{"formula": "NaNd3SiS7", "sg": "P63", "xc": "r²SCAN", "remark": "4f moments left out", "total magnetic moment per atom [μB/atom]": 0.00}
{"formula": "FeGeSi30", "sg": "P1", "xc": "r2SCAN+rVV10", "total magnetic moment per atom [μB/atom]": 0.00}
{"formula": "Ga15Al16Si2As31", "sg": "R3m", "xc": "HSEsol", "total magnetic moment per atom [μB/atom]": 0.00}
{"formula": "LiCuMg10Zn16Te27", "sg": "R3m", "xc": "r²SCAN", "total magnetic moment per atom [μB/atom]": 0.00}
{"formula": "Cu2PtI3", "sg": "Imm2", "xc": "r²SCAN", "total magnetic moment per atom [μB/atom]": 0.00}
{"formula": "NiCo2Te6", "sg": "C2/m", "xc": "r²SCAN", "remark": "the magnetic order is undecided", "total magnetic moment per atom [μB/atom]": 0.09}
{"formula": "ZnPtV2O8", "sg": "C2/m", "xc": "r2SCAN+U", "total magnetic moment per atom [μB/atom]": 0.00}
{"formula": "Sr6Zr3O10S2", "sg": "P21/c", "xc": "r²SCAN", "total magnetic moment per atom [μB/atom]": 0.00}
{"formula": "AcBeGe", "sg": "P63/mmc", "xc": "r²SCAN", "total magnetic moment per atom [μB/atom]": 0.20}
{"formula": "Ba5Sb4Te3", "sg": "I4/mmm", "xc": "r2SCAN+rVV10", "total magnetic moment per atom [μB/atom]": 0.00}
{"formula": "AlGe3V8O16", "sg": "P-4m2", "xc": "r²SCAN", "total magnetic moment per atom [μB/atom]": 0.00}
{"formula": "BaSr7Si4Se6", "sg": "P21/m", "xc": "r²SCAN", "total magnetic moment per atom [μB/atom]": 0.00}
{"formula": "Cs2PdAu2", "sg": "Cmcm", "xc": "r2SCAN+rVV10", "total magnetic moment per atom [μB/atom]": 0.00}
{"formula": "spinel ZnSc2O4", "xc": "HSE06", "total magnetic moment per atom [μB/atom]": 0.00}
{"formula": "Pt2GeAsSe2", "sg": "P21", "xc": "r²SCAN", "total magnetic moment per atom [μB/atom]": 0.00}
{"formula": "Mg6SnO8", "sg": "P4332", "xc": "HSE06", "total magnetic moment per atom [μB/atom]": 0.00}